We ran SevenNet-0 (machine-learned potential) on InCu3O2 (R-3m) (remark: doubtful: it relaxed to a cell whose proportions differ from the given one's by over 8%) and found that its second-order elastic constant C44 is 7.54 GPa.

When wurtzite zinc telluride (P6_3mc) is calculated with bond-order (force field), the second-order elastic constant C44 is 19.40 GPa, the ν (Hill average) is 0.337, the longitudinal wave speed cL in a polycrystal is 3.867 km s⁻¹, the vt (polycrystal) is 1.916 km s⁻¹ and the Debye temperature from elastic constants is 212.4 K. In the lab, ZnTe (F-43m) shows a Poisson's ratio of 0.3, a longitudinal speed of sound of 3.8 km/s (298 K) and a Debye temperature of 223 K.